First-principles data

tetragonal NbEuNaKO5 (No. 129) was studied in HSE06, where its theoretical Eg (direct) equals 3.50 eV.

orthorhombic RbYTe2O6 (No. 62) was studied in HSE06, where its theoretical Eg (direct) equals 4.29 eV and its theoretical electronic band gap Eg with SOC included equals 4.28 eV.

Within HSE06, zinc-blende silicon carbide is found to have a theoretical Eg (direct) of 5.73 eV. As measured, it has a smallest direct gap of 6.0 eV (3C, 298 K).

Within HSE06, β-silicon nitride is found to have a theoretical Eg (direct) of 6.01 eV. Experimentally, Si3N4 (γ, spinel, Fd-3m) has a band gap of 5.05 eV (direct).